rev-vdW-DF2//r²SCAN+rVV10 run on methylated amorphous SiO2 (a model of SiOCH), with 2.8 Si-CH3 and 1.4 OH per nm², reaction [C4H12NSi]* + Ru(cymene)(chd) → [C4H12NSi]Ru(cymene)* + chd (Ru(cymene)(chd) = (1,3-cyclohexadiene)(p-cymene)ruthenium) at a full inhibitor layer of bis(dimethylamino)dimethylsilane (bound by SiMe2(NMe2)2 + H* → SiC4H12N* + C2H7N; 0.7 per nm²), 1.45 nm² cell (remark: not checked against measurements; from a constrained structure, not a true saddle; one patch of a glass that a learned potential made; the products lie above the transition state; the slab may have a lower form; the top may be a constrained point on the way into the layer) finished: transition-state energy (relative to the separated reactants) = 1.55 eV